Simulation summary

| formula | symmetry | case | method | remark | result |
|---|---|---|---|---|---|
| BiCu$_2$KCl$_6$ | P$\bar{1}$, no. 2 | neutral copper vacancy (VCu), cell size N$_{atoms}$ = 30 | DFT-PBEsol | doubtful: it relaxed to a cell whose proportions differ from the given one's by over 8% | net spin magnetic moment per cell 1 μ_B; maximum atom-resolved spin moment 0.169 μ_B |
| scheelite-type LuVO4 | I41/a | Sr substituting for Lu, 1 in 4 | r2SCAN+rVV10 | - | net spin magnetic moment per cell 1 μ_B; maximum atom-resolved spin moment 0.171 μ_B |
| Zn$_3$Cd$_3$S$_2$Se$_4$ | Cm, no. 8 | arsenic-on-sulfur substitution (AsS) (site 2 of 2), on 1 of 6 sublattice sites | hybrid DFT (HSE06) | - | net spin magnetic moment per cell 1 μ_B |
| BiMgRbCl$_6$ | P312, no. 149 | neutral chlorine self-interstitial (Cl$_\text{i}$), cell size N$_{atoms}$ = 27 | DFT-PBEsol | - | net spin magnetic moment per cell 1 μ_B; maximum atom-resolved spin moment 0.413 μ_B |
| RuSr$_3$NaO$_6$ | R$\bar{3}$c, no. 167 | neutral copper interstitial defect (Cu$_\text{i}$), cell size N$_{atoms}$ = 44 | DFT-PBEsol | not the ground state | net spin magnetic moment per cell 11 μ_B; maximum atom-resolved spin moment 1.510 μ_B |
| CuSO4 | - | neutral Cu vacancy in a sheet, 24-atom cell | PBEsol+SOC | - | net spin magnetic moment per cell 0.999 μ_B; maximum atom-resolved spin moment 0.534 μ_B; max. abs. orbital moment on a single atom 0.061 μ_B |
| CrNaRb$_2$Cl$_6$ | Fm$\bar{3}$m, no. 225 | vanadium-on-chromium substitution, on 1 of 4 sublattice sites | DFT (r2SCAN) | - | net spin magnetic moment per cell 11 μ_B; maximum atom-resolved spin moment 2.908 μ_B |
| strontium orthostannate (Sr$_2$SnO$_4$) | P4$_2$/ncm, no. 138 | manganese-on-tin substitution (MnSn), on 1 of 4 sublattice sites | r2SCAN+SOC | - | net spin magnetic moment per cell 3.001 μ_B; maximum atom-resolved spin moment 2.784 μ_B; max. abs. orbital moment on a single atom 0.017 μ_B |
| LaFeO3 | Imma | S substituting for O (5-fold site), 16.7% S | DFT (r2SCAN) | - | net spin magnetic moment per cell 9.991 μ_B; maximum atom-resolved spin moment 3.974 μ_B |
| wurtzite CdSe | P63mc | Nb substituting for Cd, 5.56% Nb | DFT (r2SCAN) | doubtful: the moment doesn't fit the electron count, so bands are partly filled on this k-mesh | net spin magnetic moment per cell 2.752 μ_B; maximum atom-resolved spin moment 1.723 μ_B |
| elpasolite-type FeLiK$_2$F$_6$ | - | chlorine-on-fluorine substitution (ClF), on 1 of 24 sublattice sites | DFT (r2SCAN) | - | net spin magnetic moment per cell 20 μ_B; maximum atom-resolved spin moment 4.161 μ_B |
| CuBS$_2$ | I$\bar{4}$2d, no. 122 | platinum-on-copper substitution (PtCu), on 1 of 8 sublattice sites | DFT (r2SCAN) | - | net spin magnetic moment per cell 0.999 μ_B; maximum atom-resolved spin moment 0.418 μ_B |